Computed values

| Crystal | Symmetry | Theory | Drude plasma frequency [eV] | Fermi velocity vF (rms) [×10⁵ m/s] | ρλ [×10⁻¹⁶ Ω m²] | Smallest principal plasma frequency [eV] | Largest principal plasma frequency [eV] | Resistivity–mean free path product along the best axis [×10⁻¹⁶ Ω m²] |
|---|---|---|---|---|---|---|---|---|
| V2WRu | P4/mmm | r²SCAN | 4.23 | 4.63 | 14.3 | 3.96 | 4.36 | 14.1 |
| Cs₈Au₅I | I4̄, No. 82 | r²SCAN | 0.99 | 1.48 | 77.6 | 0.90 | 1.04 | 72.4 |
| Ca₄AgInN₂ | Amm2, No. 38 | r²SCAN | 2.27 | 4.20 | 48.1 | 0.74 | 3.16 | 28.7 |
| PdPtSn | P6₃/mmc, No. 194 | r²SCAN | 6.68 | 8.34 | 9.61 | 5.47 | 7.21 | 8.66 |
| Y₃RhAu | P1̄, No. 2 | r²SCAN | 2.59 | 3.09 | 24.3 | 2.24 | 2.90 | 20.1 |
| MnRu₅Ga₆ | Immm, No. 71 | r²SCAN | 3.08 | 4.30 | 24.2 | 2.65 | 3.40 | 20.7 |
| Pd₆AuZn₅ | Immm, No. 71 | r²SCAN | 6.17 | 10.2 | 13.6 | 5.28 | 7.33 | 9.71 |
| Sr₈Cu₂Au | C2/m, No. 12 | r²SCAN | 2.38 | 3.72 | 35.1 | 2.21 | 2.60 | 31.4 |
| MgZn2Al | Cmcm | r²SCAN | 5.89 | 11.0 | 16.6 | 4.74 | 7.16 | 11.5 |
| SrCa₂Mg₂ | P2₁/m, No. 11 | r²SCAN | 3.77 | 4.85 | 18.8 | 3.48 | 4.02 | 16.2 |
| Y3Pd3Ga2 | Cmcm | r²SCAN | 3.17 | 3.27 | 17.6 | 2.42 | 3.51 | 14.7 |
| Zr₃Cu₂In₃ | P6̄2m, No. 189 | r²SCAN | 2.33 | 2.32 | 23.3 | 2.19 | 2.58 | 21.0 |
| Nb₅Al₃B | P6₃/mcm, No. 193 | r²SCAN | 2.86 | 3.47 | 22.8 | 2.62 | 3.28 | 19.9 |
| Sc8AsSe3S4 | R-3m | r²SCAN | 3.65 | 4.47 | 18.1 | 3.14 | 3.89 | 16.2 |
| PtCrSe4 | C2/m | r2SCAN+rVV10 | 2.70 | 3.83 | 28.7 | 2.01 | 3.25 | 20.2 |
| ZrFe4B | P6/mmm | r²SCAN | 3.68 | 3.52 | 14.1 | 3.37 | 4.21 | 13.9 |